When distrontium cuprate (space group #71) is calculated with WC, the density of states within about 0.4 eV of the Fermi level is 0.123 states/eV per atom.
We ran HSE06 on a substitutional Ni impurity at the Zn site in Sr₃ZnN (space group #166) (1 in 7) and found that its density of states within about 0.4 eV of the Fermi level is 0.538 states/eV per atom.
When VRh₆Ga (space group #123) is calculated with LDA, the density of states within about 0.4 eV of the Fermi level is 0.927 states/eV per atom.
We ran PBEsol on La₃P₂S (space group #164) (remark: doubtful) and found that its density of states within about 0.4 eV of the Fermi level is 0.331 states/eV per atom.
We ran PBEsol on RuFeRhGa (space group #216) and found that its density of states within about 0.4 eV of the Fermi level is 0.642 states/eV per atom, its spin polarisation near the Fermi level is 39.99 % and its largest spin moment on one atom is 3.089 μB.
We ran HSE06 on a neutral N vacancy in Zr₆NO (space group #148) (32-atom cell) and found that its density of states within about 0.4 eV of the Fermi level is 0.426 states/eV per atom.
We ran LDA on Ag₄SiCO₆ (space group #6) and found that its density of states within about 0.4 eV of the Fermi level is 0.121 states/eV per atom.
When a neutral Cu-on-Ga antisite defect (site 3 of 3) in ZrCu₆Ga₆ (space group #12) (26-atom cell) is calculated with r2SCAN, the density of states within about 0.4 eV of the Fermi level is 0.277 states/eV per atom.
We ran TPSS on neutral B at an interstitial site in Sc₂HfIr₂ (space group #164) (45-atom cell) and found that its density of states within about 0.4 eV of the Fermi level is 0.594 states/eV per atom.
We ran MVS on a neutral Si vacancy (next to 1 C) in Si4C3Sn (space group R3m) (32-atom cell) and found that its density of states within about 0.4 eV of the Fermi level is 0.122 states/eV per atom.
When a substitutional Sb impurity at the Ge site in In₂SnGeTe₄ (space group #10) (1 in 4) is calculated with HISS, the density of states within about 0.4 eV of the Fermi level is 0.320 states/eV per atom.
When Fe₆AlSi₅ (space group #71) is calculated with r2SCAN, the density of states within about 0.4 eV of the Fermi level is 0.240 states/eV per atom.
When Pb substituting for Sb in Ti4AuSbN2 (space group P-6m2) (1 in 4) is calculated with HISS, the density of states within about 0.4 eV of the Fermi level is 0.504 states/eV per atom.
When a substitutional Sc impurity at the Hf site (6-fold site) in Hf₂Ir (space group #227) (1 in 16) is calculated with HSE06, the density of states within about 0.4 eV of the Fermi level is 0.689 states/eV per atom.
When a neutral Ga self-interstitial in Ba₂In₅Ga₃ (space group #115) (30-atom cell) is calculated with HISS, the density of states within about 0.4 eV of the Fermi level is 0.238 states/eV per atom.
We ran optB88-vdW on a substitutional Ag impurity at the Pd site in Ca₂PtPdSn₄ (space group #38) (1 in 4) and found that its density of states within about 0.4 eV of the Fermi level is 0.350 states/eV per atom.
When Zr₃Pt₃AlGa₂ (space group #38) is calculated with r2SCAN, the density of states within about 0.4 eV of the Fermi level is 0.356 states/eV per atom.
When Ti₃TaC₃ (space group #63) is calculated with HSEsol, the density of states within about 0.4 eV of the Fermi level is 0.273 states/eV per atom.
We ran LDA on a substitutional Hg impurity at the Al site in D03-ordered triiron aluminide (1 in 8) and found that its density of states within about 0.4 eV of the Fermi level is 1.118 states/eV per atom, its spin polarisation near the Fermi level is -27.70 %, its net spin moment of the cell is 47.87 μB and its largest spin moment on one atom is 2.387 μB.
When a neutral Zn-on-Hf antisite defect in Hf₂CuZn₆ (space group #164) (27-atom cell) is calculated with HSE06, the density of states within about 0.4 eV of the Fermi level is 0.425 states/eV per atom.
We ran revTPSS on RuAgSn4 (space group Fmmm) and found that its density of states within about 0.4 eV of the Fermi level is 0.376 states/eV per atom.
When a substitutional Al impurity at the Sn site (6-fold site) in Sn₄SbP₂ (space group #166) (1 in 16) is calculated with PBEsol, the density of states within about 0.4 eV of the Fermi level is 0.390 states/eV per atom.
We ran r2SCAN on PuIn₃ (space group #221) and found that its density of states within about 0.4 eV of the Fermi level is 1.448 states/eV per atom and its largest spin moment on one atom is 5.523 μB.
When a substitutional Mg impurity at the Au site in Ni₂AuSn₄ (space group #166) (1 in 4) is calculated with HSE06, the density of states within about 0.4 eV of the Fermi level is 0.297 states/eV per atom.
We ran PBEsol on Bi substituting for Sb in Ag2GeSbS4 (space group Pmn21) (1 in 4) and found that its density of states within about 0.4 eV of the Fermi level is 0.149 states/eV per atom.
We ran PBEsol on a neutral Cu-on-Ni antisite defect in NiCu₂Al (space group #8) (36-atom cell) and found that its density of states within about 0.4 eV of the Fermi level is 0.464 states/eV per atom.
We ran PBEsol on TiAu₃Zn₂ (space group #123) and found that its density of states within about 0.4 eV of the Fermi level is 0.522 states/eV per atom, its spin polarisation near the Fermi level is 5.19 % and its largest spin moment on one atom is 0.621 μB.
When a substitutional Cl impurity at the Te site in 1T-titanium ditelluride (1 in 18) is calculated with BEEF-vdW, the density of states within about 0.4 eV of the Fermi level is 0.583 states/eV per atom.
When a two-dimensional crystal of V₃S₂ is calculated with MS-PBEl, the density of states within about 0.4 eV of the Fermi level is 0.718 states/eV per atom.
When a substitutional Ga impurity at the Al site in YAlGe (space group #139) (1 in 10) is calculated with PBEsol, the density of states within about 0.4 eV of the Fermi level is 0.424 states/eV per atom.
We ran HISS on a substitutional Pb impurity at the Nb site in NbRh (space group #123) (1 in 16) and found that its density of states within about 0.4 eV of the Fermi level is 0.640 states/eV per atom.
When RhPd8 (space group I4/mmm) is calculated with optB86b-vdW, the density of states within about 0.4 eV of the Fermi level is 1.793 states/eV per atom.